TiHf2Mg3N6, (100) slab, roughly 13 angstroms thick, using the ordered phase's crystallographic axes, outermost magnesium atoms replaced by zinc | DFT-HSE06 | theoretical band gap: 1.9 eV
CuAu5 [Amm2] | EAM (force field) | V/N: 16 Å^3/atom